First-principles data

(101̄0)-oriented MnBaP₂S₈ surface (space group P3̄, no. 147), 10.0 Å film by HSEsol → largest spin moment on one atom 3.762 μB
SnPd₁₄Zr (space group P4/mmm, no. 123), neutral missing Pd atom (site 4 of 5), 32-atom cell, from the pure elements by SevenNet-l3i5 (machine-learned potential) → formation energy 1.03 eV
Ga₂Cu₂MgSr (space group P3̄m1, no. 164) by DFT-PBEsol → lowest optical phonon at the zone centre (negative if imaginary) 89.14 cm⁻¹
Ta₃B₂ (space group P4/mbm, no. 127), S-for-B substitution, 1 in 12 by DFT-PBEsol → density of states within about 0.4 eV of the Fermi level 0.246 states/eV per atom